Computed values

formula	space group	case	theory	remark	result
tetragonal rutile vanadium dioxide	-	-	WC	-	mean density of states in a window of roughly ±0.2 eV centred on E_F 0.475 states/eV per atom; spin polarization ratio near the Fermi energy 95.18 %; highest spin magnetic moment among all atomic sites 1.011 μB
cubic V₂Ni	Fm3̄m	-	r²SCAN	-	mean density of states in a window of roughly ±0.2 eV centred on E_F 1.823 states/eV per atom; Fermi-surface average of v_F 2.360 10⁵ m/s
orthorhombic ordered Hf₀.₂₅Zr₀.₂₅Ti₀.₅N	Pmmm	+0.8% biaxial strain parallel to (010)	PW91	-	mean density of states in a window of roughly ±0.2 eV centred on E_F 0.424 states/eV per atom
BiSe	F-43m	-	PBE+D3(BJ)	-	mean density of states in a window of roughly ±0.2 eV centred on E_F 0.722 states/eV per atom; Fermi-surface average of v_F 6.268 10⁵ m/s; ΔE (vs. P3̄m1 phase) 468.4 meV atom⁻¹
tetragonal NiCuAl₂	P4/mmm	+4.5% biaxial strain parallel to (001)	PBEsol	-	mean density of states in a window of roughly ±0.2 eV centred on E_F 0.266 states/eV per atom; Fermi-surface average of v_F 8.767 10⁵ m/s; elastic strain energy 21.54 meV atom⁻¹; mean in-plane stress σ_∥ (positive = tensile) 6.666 GPa
tetragonal TiIn	P4/mmm	under uniaxial strain of +1.5% in the [100] direction	LAK	-	mean density of states in a window of roughly ±0.2 eV centred on E_F 0.659 states/eV per atom; Fermi-surface average of v_F 4.357 10⁵ m/s
tetragonal RuCo₂Si₃	P4/mmm	-	PBEsol	-	mean density of states in a window of roughly ±0.2 eV centred on E_F 0.524 states/eV per atom; unscreened plasma energy averaged over polarisation directions 4.696 eV; basal-plane Drude plasma energy ħω_p 5.380 eV; intraband plasma frequency ω_p (E ∥ c) 2.878 eV; orientationally averaged ρλ figure of merit 10.70 10⁻¹⁶ Ω m²; basal-plane resistivity scaling figure of merit (ρ_0λ) 7.894 10⁻¹⁶ Ω m²
trigonal Ge₂Al₂Te₅	P3̄m1	-	PBE	doubtful	mean density of states in a window of roughly ±0.2 eV centred on E_F 0.151 states/eV per atom
orthorhombic Zr₂HfN₃	Immm	-	PBE	-	mean density of states in a window of roughly ±0.2 eV centred on E_F 0.328 states/eV per atom; unscreened plasma energy averaged over polarisation directions 7.953 eV; orientationally averaged ρλ figure of merit 7.510 10⁻¹⁶ Ω m²
hexagonal ordered Si₀.₅Ge₀.₅	P6₃/mmc	-	optB88-vdW	-	mean density of states in a window of roughly ±0.2 eV centred on E_F 0.390 states/eV per atom; G_H 23.98 GPa; isotropic Young's modulus in the Voigt–Reuss–Hill (VRH) scheme 63.50 GPa; ΔE (vs. P3m1 phase) 419.1 meV atom⁻¹
hexagonal MoReTe₄	P6̄m2	-	revPBE	-	mean density of states in a window of roughly ±0.2 eV centred on E_F 0.638 states/eV per atom
ZnSbBiSe	P4/nmm	at 3 GPa	PBEsol	-	mean density of states in a window of roughly ±0.2 eV centred on E_F 0.239 states/eV per atom